First-principles data

Q: What does hybrid DFT (HSE06) give for Bi4GeTe7 (space group No. 164)?
A: The theoretical smallest direct band-gap energy E_g,dir is 0.95 eV.
In experiments on it, the band gap is 0.21 eV (electrical resistivity).

Task: estimate the DFT (PBE) result for CsNaCl2 (space group No. 70).
Answer: magnetization M 0.0 μ_B/atom

Q: What does DFT (r2SCAN) give for LiV5O8 (space group No. 166)?
A: The theoretical density is 4.47 g cm⁻³ and the cohesive energy of the solid is 5.98 eV per atom.

Task: estimate the DFT (PBE) result for marcasite-type OsN2.
Answer: heat of formation 0.5 eV per atom

Task: estimate the r2SCAN+rVV10 with independent particles and HSE06's gap, at long wavelengths result for CuPt-ordered Ga2AsP (gap: HSE06, wavelength: 589, thickness: 500).
Answer: long-wavelength refractive index (IPA) 3.11 and static birefringence Δn (IPA) 0.003

Task: estimate the r2SCAN with independent particles and HSE06's gap, at long wavelengths result for LuYO3 (space group No. 8) (gap: HSE06, wavelength: 589, thickness: 500).
Answer: long-wavelength refractive index (IPA) 1.96 and static birefringence Δn (IPA) 0.043

Q: What does r2SCAN+rVV10 give for Na2Mn5As4 (space group I-42m)?
A: The largest atom-resolved magnetic moment is 4.28 μB, the magnetic polarization J is 0.25 T and the energy by which FM order is favored over the best competing order is -369.3 meV per magnetic atom.

Task: estimate the r2SCAN+rVV10 result for KAuTe2 (space group No. 127) (nonmagnetic calculation).
Answer: modulus of rigidity (G) 11 GPa and Young's modulus E 29 GPa